Calculated properties

HSE06 ΔSCF on r2SCAN+rVV10 geometries gives a surface F atom (bonded to 2 Hf, and to Hf of the adsorbate; level with the adsorbate-free surface's top heavy atom) beside intact adsorbed HfCp(NMe2)3 on fluorinated monoclinic HfO2(001), with 7.6 bridging F per nm² (coverage 0.95 per nm²) (remark: its lab check passed, but had no case like this; one of several forms of this termination; the surface is metastable, as it has a lower form) a core-level F 1s binding energy (from the vacuum level of the adsorbate-free surface, calibrated to one measured line) of 691.36 eV.